Simulation summary

Si2CGe (P3m1), +3% biaxial strain in the (0001) plane; DFT (PBE); mean density of states in a window of roughly ±0.4 eV centred on EF 0.153 states/eV per atom; mean biaxial stress (tension positive) 6.072 GPa
Hf4Ti4CN7 (Amm2); DFT (PBE); mean density of states in a window of roughly ±0.4 eV centred on EF 0.334 states/eV per atom
WMoO5 (Cmcm); DFT (PBEsol); mean density of states in a window of roughly ±0.4 eV centred on EF 0.389 states/eV per atom; energy difference ΔE with respect to the I4mm ordered configuration -3.022 meV per atom
CrCoO4 (Cmcm); DFT (PBE) (remark: doubtful); mean density of states in a window of roughly ±0.4 eV centred on EF 0.539 states/eV per atom
Sn2CuAu (P-31m), +2.4% uniaxial strain along [1-100]; DFT (PBEsol); mean density of states in a window of roughly ±0.4 eV centred on EF 0.344 states/eV per atom; E(ε) − E(0) 2.112 meV per atom; uniaxial stress (tension positive) 1.313 GPa
VNb2Ta3N6 (P3), +1.2% biaxial strain in the (0001) plane; DFT-LDA; mean density of states in a window of roughly ±0.4 eV centred on EF 0.162 states/eV per atom
Co8TiNb2Ta (P3m1), +1.5% uniaxial strain along [0001]; DFT (PBE); mean density of states in a window of roughly ±0.4 eV centred on EF 1.508 states/eV per atom; spin polarization around the Fermi energy -9.84 %; largest single-site spin moment (m_max) 0.752 μ_B; E(ε) − E(0) 2.666 meV per atom; uniaxial stress (tension positive) 4.361 GPa
Pb3C2Ge (P3m1), at 6 GPa; DFT (PBE); mean density of states in a window of roughly ±0.4 eV centred on EF 0.225 states/eV per atom
TiNb2HfO8 (Cmm2), +3% biaxial strain in the (010) plane; DFT-LDA (remark: doubtful: the average over energy may be far from the value at the Fermi level itself, and can even change the other way); mean density of states in a window of roughly ±0.4 eV centred on EF 0.568 states/eV per atom
Ge7C (C2/m), +2.25% biaxial strain in the (001) plane; DFT-LDA; mean density of states in a window of roughly ±0.4 eV centred on EF 0.111 states/eV per atom; E(ε) − E(0) 11.07 meV per atom; mean biaxial stress (tension positive) 3.767 GPa
SnRu2Sr3O9 (Cmmm), +0.75% biaxial strain in the (001) plane; DFT (PBEsol); mean density of states in a window of roughly ±0.4 eV centred on EF 0.367 states/eV per atom; spin polarization around the Fermi energy -12.05 %; largest single-site spin moment (m_max) 1.309 μ_B
ReWS3Se (P3m1); r2SCAN meta-GGA; mean density of states in a window of roughly ±0.4 eV centred on EF 0.385 states/eV per atom; spin polarization around the Fermi energy 42.25 %; largest single-site spin moment (m_max) 0.839 μ_B
Ti2AlO4 (Fd-3m), at 6 GPa; DFT (PBE); mean density of states in a window of roughly ±0.4 eV centred on EF 0.475 states/eV per atom
WTiMo2Te8 (Pmm2), -1.5% uniaxial strain along [100]; r2SCAN meta-GGA; mean density of states in a window of roughly ±0.4 eV centred on EF 0.398 states/eV per atom
ordered TiS0.25Te1.75 (P3m1), on the lattice of Mo4STe7; rev-vdW-DF2; mean density of states in a window of roughly ±0.4 eV centred on EF 0.852 states/eV per atom
Zr2CN (Fd-3m); DFT (PBEsol); mean density of states in a window of roughly ±0.4 eV centred on EF 0.251 states/eV per atom; energy difference ΔE with respect to the R-3m ordered configuration 0.043 meV per atom
SnHgMn2 (Pmmm); DFT (PBE); mean density of states in a window of roughly ±0.4 eV centred on EF 0.661 states/eV per atom; largest single-site spin moment (m_max) 3.513 μ_B
Ta2Hf3S6Se4 (P3m1), +2.4% biaxial strain in the (0001) plane; r2SCAN meta-GGA; mean density of states in a window of roughly ±0.4 eV centred on EF 0.301 states/eV per atom
Fe2GeN4 (Fd-3m); DFT (PBEsol); mean density of states in a window of roughly ±0.4 eV centred on EF 0.530 states/eV per atom; spin polarization around the Fermi energy -62.70 %; largest single-site spin moment (m_max) 1.641 μ_B
Pb2CGe (P3m1); DFT (PBE); mean density of states in a window of roughly ±0.4 eV centred on EF 0.371 states/eV per atom
Mo2WTaSe8 (Cm), +1.5% uniaxial strain along [001]; DFT (PBE) (remark: doubtful); mean density of states in a window of roughly ±0.4 eV centred on EF 0.264 states/eV per atom
Ga6SbBi5 (Cm), -3% uniaxial strain along [010]; rev-vdW-DF2 (remark: doubtful); mean density of states in a window of roughly ±0.4 eV centred on EF 0.106 states/eV per atom
Co2Pt3Si10 (I4/mmm), +2.4% biaxial strain in the (001) plane; DFT (PBEsol); mean density of states in a window of roughly ±0.4 eV centred on EF 0.191 states/eV per atom; E(ε) − E(0) 7.637 meV per atom; mean biaxial stress (tension positive) 3.386 GPa
Ti3HfS7Se (P3m1), at 4.5 GPa; PBE+D3(BJ); mean density of states in a window of roughly ±0.4 eV centred on EF 0.215 states/eV per atom